DFT results

wurtzite AlN (space group P63mc), Ge on Al's site next to interstitial N, charge +1, Cs symmetry | PBEsol at r²SCAN's lattice | d(N–N) at the defect 1.354 Å